First-principles data

r²SCAN+rVV10 run on B2 indium monotelluride finished: net magnetization = 0.00 μB/atom
r2SCAN run on δ-bismuth triborate finished: theoretical density = 6.34 g/cc, energy above the lowest-energy combination of other phases = -18 meV atom⁻¹, E_coh per atom = 6.10 eV atom⁻¹; vs experimental value: BiB3O6 (C2): density = 4.896 g/cm³
HSE06 run on MgNiF6 (#148) finished: calculated direct gap E_g^dir = 4.17 eV
Boltzmann equation in r²SCAN run on ZnAu2O4 (#15), temperature: 300 finished: r²SCAN-calculated mean κ_ph at 300 K = 2.97 W m⁻¹ K⁻¹
r2SCAN run on PdIn2Sn2 (P4bm) finished: fraction of incident solar radiation absorbed by a flat surface = 26 %, plasmonic figure of merit −ε′/ε″ at 532 nm = 0.92, R at 532 nm = 74 %, visible light transmittance of a film 10 nm thick = 15 %
r2SCAN run on Mg2AuAl3 (R-3m) finished: fraction of incident solar radiation absorbed by a flat surface = 19 %, plasmonic figure of merit −ε′/ε″ at 300 nm = 1.85, R at 300 nm = 76 %, visible light transmittance of a film 10 nm thick = 20 %, polarization contrast in reflectance at 300 nm = 5 points, intermediate-to-maximum principal plasma frequency ratio = 1
r2SCAN run on In2Sb(PO4)3 (#173) finished: formation energy from the elements = -2.18 eV atom⁻¹
r2SCAN run on HfTaCAs (#187) finished: average volume per atom = 14.9 Å³ per atom
r²SCAN+rVV10 run on K3NaO (Pm-3m) finished: theoretical density = 1.55 g/cc, energy above the lowest-energy combination of other phases = 187 meV atom⁻¹, E_coh per atom = 1.94 eV atom⁻¹, density of states at the Fermi level = 0.04 per eV per atom
strained cells' stresses (r²SCAN+rVV10) run on K2InSb2 (#62), temperature: 300, carriers: electrons, doping: 19 finished: longitudinal elastic modulus (AMSET input) = 26 GPa
r2SCAN run on Hg2WTe2O8 (P-1) finished: formation energy from the elements = -1.25 eV atom⁻¹
HSE06 run on CuScTeSe (#11) finished: calculated direct gap E_g^dir = 0.87 eV, theoretical density = 5.27 g/cc
PBEsol run on LuScS2 (#194) finished: Allen–Dynes logarithmic average frequency = 15.5 meV, product λ⟨ω²⟩ of EPC constant and mean square phonon frequency = 104 meV²
r2SCAN run on RbVTeO6 (#4) finished: net magnetization = 0.00 μB/atom
r2SCAN run on KCO2F (potassium fluoroformate) (#1) finished: net magnetization = 0.00 μB/atom
r2SCAN run on Lu3InO6 (#206) finished: theoretical density = 8.90 g/cc, energy above the lowest-energy combination of other phases = 19 meV atom⁻¹, E_coh per atom = 6.58 eV atom⁻¹
PBEsol run on BiTaO4 (C2/c), temperature: 300 finished: lattice thermal conductivity along the most conductive direction at 300 K from the Boltzmann transport equation with PBEsol = 3.86 W m⁻¹ K⁻¹, PBEsol Boltzmann-transport lattice thermal conductivity κ_l along the lowest-κ direction at 300 K = 2.33 W m⁻¹ K⁻¹, ratio of κ_ph in the most conductive direction to that in the least conductive (300 K, Boltzmann equation, PBEsol) = 1.65, orientation-averaged κ_ph at 300 K with all elements monoisotopic, from PBEsol Boltzmann transport = 2.86 W m⁻¹ K⁻¹, average relative phonon linewidth at 300 K (PBEsol) = 3.7 %, Λ_50 (PBEsol phonon BTE, 300 K) = 14.3 nm
HSE06+D3 run on SnS (tin monosulfide) (#12) finished: net magnetization = 0.00 μB/atom
r²SCAN, from the Fermi surface run on Mn2AlH (#119) finished: ⟨ħω_p⟩ = 2.25 eV
r2SCAN run on CaIn3 (#221) finished: formation energy from the elements = -0.42 eV atom⁻¹
HSE06 run on LuGeF7 (P212121) finished: calculated E_g = 8.27 eV
r²SCAN+rVV10 run on Na2WS4 (I-42m) finished: formation energy from the elements = -0.93 eV atom⁻¹
r2SCAN run on Sr4TlGe3 (Imm2) finished: theoretical density = 5.22 g/cc, energy above the lowest-energy combination of other phases = 31 meV atom⁻¹, E_coh per atom = 3.25 eV atom⁻¹, density of states at the Fermi level = 0.22 per eV per atom
PBEsol run on Nb3GeC (#63), wavelength: 633, thickness: 10 finished: C* value in CIELAB colour space = 4, fraction of incident solar radiation absorbed by a flat surface = 42 %, visible light transmittance of a film 10 nm thick = 21 %, hyperbolic bandwidth = 0.00 eV, polarization contrast in reflectance at 633 nm = 3 points